First-principles data

Q: What does harmonic transition-state theory on optB88-vdW//rev-vdW-DF2 give for the bond-breaking step that turns adsorbed AlClI into adsorbed AlI plus chlorine adatom on Al/Sc-terminated Al3Sc(111) (remark: the same calculation in rev-vdW-DF2 missed its lab check on barriers)?
A: The lg(k_fwd/s⁻¹) at 200 °C is 10.2, the lg(k_fwd/s⁻¹) at 300 °C is 10.6, the lg(k_fwd/s⁻¹) at 400 °C is 10.9 and the base-10 logarithm of the per-site reverse rate constant in s⁻¹ at 300 °C and unit coverages is 10.5.

Task: estimate the harmonic transition-state theory on rev-vdW-DF2 result for the reaction SiClI3* → SiI3* + Cl* on Si-terminated CoSi2(111) (remark: this method missed its lab check on barriers).
Answer: lg(k_fwd/s⁻¹) at 200 °C 4.4, lg(k_fwd/s⁻¹) at 300 °C 6.0, lg(k_fwd/s⁻¹) at 400 °C 7.1, base-10 logarithm of the per-site reverse rate constant in s⁻¹ at 300 °C and unit coverages -3.0 and common logarithm of the reaction probability per molecule striking the surface from the gas at 300 °C -5.8

Q: What does harmonic transition-state theory on RPBE//rev-vdW-DF2 give for the reaction acac* → CH3C(CH)O* + CH3CO* on Al/Co-terminated CoAl(110) (acac: acetylacetonate)?
A: The lg(k_fwd/s⁻¹) at 200 °C is 8.7, the lg(k_fwd/s⁻¹) at 300 °C is 9.6, the lg(k_fwd/s⁻¹) at 400 °C is 10.2 and the base-10 logarithm of the per-site reverse rate constant in s⁻¹ at 300 °C and unit coverages is 4.9.

Task: estimate the harmonic transition-state theory on optB88-vdW//rev-vdW-DF2 result for the step in which adsorbed CHCHC(O)CHCHC and adsorbed O react to give adsorbed CCHCHC(O)CHC and adsorbed OH on Mo(110) (remark: the same calculation in rev-vdW-DF2 missed its lab check on barriers).
Answer: lg(k_f/s⁻¹) at 200 °C, site-normalised, unit coverages -3.3, lg(k_f/s⁻¹) at 300 °C, site-normalised, unit coverages -0.5, lg(k_f/s⁻¹) at 400 °C, site-normalised, unit coverages 1.5 and base-10 logarithm of the per-site reverse rate constant in s⁻¹ at 300 °C and unit coverages 7.5

Q: What does harmonic transition-state theory on RPBE//rev-vdW-DF2 give for the reaction Ru(C6H6)(chd)* + O* → Ru(cyclo[CH2CHCHCHCHCH])(C6H6)* + OH* on Ru(0001) (chd: 1,3-cyclohexadiene)?
A: The lg(k_f/s⁻¹) at 200 °C, site-normalised, unit coverages is -4.4, the lg(k_f/s⁻¹) at 300 °C, site-normalised, unit coverages is -1.4, the lg(k_f/s⁻¹) at 400 °C, site-normalised, unit coverages is 0.8 and the base-10 logarithm of the per-site reverse rate constant in s⁻¹ at 300 °C and unit coverages is -4.6.

Q: What does harmonic transition-state theory on optB88-vdW//rev-vdW-DF2 give for CH3* dissociation to CH2* + H* at the (111) surface of rhodium (remark: the same calculation in rev-vdW-DF2 missed its lab check on barriers)?
A: The lg(k_fwd/s⁻¹) at 200 °C is 9.1, the lg(k_fwd/s⁻¹) at 300 °C is 9.8, the lg(k_fwd/s⁻¹) at 400 °C is 10.2 and the base-10 logarithm of the per-site reverse rate constant in s⁻¹ at 300 °C and unit coverages is 7.9.

Task: estimate the harmonic transition-state theory on optB88-vdW//rev-vdW-DF2 result for the reaction Al(CH3)3* → Al(CH3)2* + CH3* on Al/Ni-terminated NiAl(110) precovered with 7.5 CH3 per nm² (0.94 nm² cell) (remark: the same calculation in rev-vdW-DF2 missed its lab check on clean surfaces' barriers; the barrier may be too high, as the path starts above the reactants' lowest state; the saddle has no imaginary mode on a rigid slab; may be too fast, as any rise to the separated fragments isn't counted).
Answer: lg(k_fwd/s⁻¹) at 200 °C -3.9, lg(k_fwd/s⁻¹) at 300 °C -1.5, lg(k_fwd/s⁻¹) at 400 °C 0.1 and log10 of the reactive sticking coefficient at 300 °C, neglecting site blocking by the layer -12.5

Q: What does harmonic transition-state theory on r2SCAN+rVV10//rev-vdW-DF2 give for splitting of chemisorbed CH3NCH2 into adsorbed CH2NCH2 and a hydrogen adatom on Si-terminated WSi2(112) with the tetragonal structure (remark: the same calculation in rev-vdW-DF2 missed its lab check on barriers; the surface itself rearranges)?
A: The lg(k_fwd/s⁻¹) at 200 °C is 6.8, the lg(k_fwd/s⁻¹) at 300 °C is 7.8 and the lg(k_fwd/s⁻¹) at 400 °C is 8.5.

Task: estimate the harmonic transition-state theory on optB88-vdW//rev-vdW-DF2 result for the reaction CH3O* → HCHO* + H* on Si-terminated ZrSi2(021) (axes c < a < b) (remark: the same calculation in rev-vdW-DF2 missed its lab check on barriers).
Answer: lg(k_fwd/s⁻¹) at 200 °C -4.3, lg(k_fwd/s⁻¹) at 300 °C -1.4, lg(k_fwd/s⁻¹) at 400 °C 0.6 and base-10 logarithm of the per-site reverse rate constant in s⁻¹ at 300 °C and unit coverages 1.8

Task: estimate the harmonic transition-state theory on optB88-vdW//rev-vdW-DF2 result for the Ti(C2H5)Br3* → TiBr3* + C2H5* reaction on aluminum-terminated γ-TiAl(110) (remark: the same calculation in rev-vdW-DF2 missed its lab check on barriers).
Answer: lg(k_fwd/s⁻¹) at 200 °C 6.6, lg(k_fwd/s⁻¹) at 300 °C 7.8, lg(k_fwd/s⁻¹) at 400 °C 8.7 and base-10 logarithm of the per-site reverse rate constant in s⁻¹ at 300 °C and unit coverages 8.5

Task: estimate the harmonic transition-state theory on rev-vdW-DF2 result for the reaction IrO(acac)* → Ir(acac)* + O* on Ir(211) (acac: acetylacetonate) (remark: this method missed its lab check on barriers; the barrier may be too low, as DFT didn't follow the whole path).
Answer: lg(k_fwd/s⁻¹) at 200 °C 6.9, lg(k_fwd/s⁻¹) at 300 °C 8.0, lg(k_fwd/s⁻¹) at 400 °C 8.7 and base-10 logarithm of the per-site reverse rate constant in s⁻¹ at 300 °C and unit coverages 4.6

Task: estimate the harmonic transition-state theory on rev-vdW-DF2 result for the reaction Ir(acac)(CO)* → Ir(acac)* + CO* on Si-terminated IrSi(011) (axes b < a < c) (acac: acetylacetonate) (remark: this method missed its lab check on barriers; the barrier may be far too high, as the path may not begin at the reactant's lowest pose).
Answer: lg(k_fwd/s⁻¹) at 200 °C -6.2, lg(k_fwd/s⁻¹) at 300 °C -2.5, lg(k_fwd/s⁻¹) at 400 °C 0.0 and base-10 logarithm of the per-site reverse rate constant in s⁻¹ at 300 °C and unit coverages 5.5

Task: estimate the harmonic transition-state theory on RPBE//rev-vdW-DF2 result for the reaction chain-C6* → 2 CCC* on Si-terminated tetragonal MoSi2(112) (chain-C6: a chain of bare carbon atoms).
Answer: lg(k_fwd/s⁻¹) at 200 °C -13.4, lg(k_fwd/s⁻¹) at 300 °C -8.6 and lg(k_fwd/s⁻¹) at 400 °C -5.3

Task: estimate the harmonic transition-state theory on rev-vdW-DF2 result for SiHOH* dissociation to OH* + SiH* over the Ru/Si-terminated CsCl-type RuSi(110) slab (remark: this method missed its lab check on barriers).
Answer: lg(k_fwd/s⁻¹) at 200 °C 0.1, lg(k_fwd/s⁻¹) at 300 °C 2.2, lg(k_fwd/s⁻¹) at 400 °C 3.7 and base-10 logarithm of the per-site reverse rate constant in s⁻¹ at 300 °C and unit coverages 9.4

Task: estimate the harmonic transition-state theory on rev-vdW-DF2 result for CH3CHNCH3* dissociation to CH3CNCH3* + H* at the (111) surface of copper (remark: this method missed its lab check on barriers).
Answer: lg(k_fwd/s⁻¹) at 200 °C 4.0, lg(k_fwd/s⁻¹) at 300 °C 5.5, lg(k_fwd/s⁻¹) at 400 °C 6.6, base-10 logarithm of the per-site reverse rate constant in s⁻¹ at 300 °C and unit coverages 7.6 and common logarithm of the reaction probability per molecule striking the surface from the gas at 300 °C -5.0

Task: estimate the harmonic transition-state theory on rev-vdW-DF2 result for the elementary step SiBrN(CH3)2* + * → SiN(CH3)2* + Br* on C54-TiSi2(111) with Si termination (remark: this method missed its lab check on barriers).
Answer: lg(k_fwd/s⁻¹) at 200 °C 8.5, lg(k_fwd/s⁻¹) at 300 °C 9.4, lg(k_fwd/s⁻¹) at 400 °C 10.0 and base-10 logarithm of the per-site reverse rate constant in s⁻¹ at 300 °C and unit coverages 10.0